{"formula": "B3N2As", "sg": "P3m1", "case": "at 4 GPa", "xc": "LAK", "density of electronic states g(E) within roughly 0.2 eV on either side of the Fermi level [states/eV per atom]": 0.057}